Simulation summary

[r²SCAN] Sb at the Σ3 (112)[1-10] symmetric tilt grain boundary in bcc Mo, substituting for Mo 1.4 Å from the boundary plane, one solute atom per 0.73 nm² (remark: this method missed its lab check): segregation energy from a substitutional site in bulk Mo (negative if bound) = -0.31 eV